formula & case & method & remark & closest O–Zr separation for the added O after ionic relaxation [Å] & distance from the added O to the nearest O (after relaxation) [Å] & closest O–Hf separation for the added O after ionic relaxation [Å] \\
\hline
shorted metal-ferroelectric-metal structure of Pca2_1 Hf0.5Zr0.5O2(001) with W(110) as top and bottom electrodes & 8 cation planes, ordered alloy, bcc W strained to fit, abrupt single-domain slab, polarization taken from cubic fluorite, bottom to top, O interstitial sitting between cation planes 5 and 6 from the bottom, one per 79 Å², neutral cell & r2SCAN+rVV10 & not checked against measurements & 2.07 & 2.36 & 2.05 \\